DFT results

DFT (PBEsol) run on Pd₃Ge (Pm3̄m, no. 221) finished: average v_F = 2.563 10⁵ m/s
AM05+SOC run on hcp Ir (P63/mmc), -2% biaxial strain in the (0001) plane (remark: doubtful) finished: average v_F = 5.154 10⁵ m/s
DFT (PBEsol) run on fcc NiH finished: average v_F = 4.332 10⁵ m/s, Hill shear modulus = 78.54 GPa, E_VRH = 211.0 GPa, elastic stiffness constant C11 = 318.9 GPa, elastic stiffness constant C12 = 176.6 GPa, elastic stiffness constant C44 = 83.88 GPa
DFT (PBEsol) run on YGa₃ (Pm3̄m, no. 221), with the lattice vectors of YAl₃ (remark: doubtful) finished: average v_F = 6.517 10⁵ m/s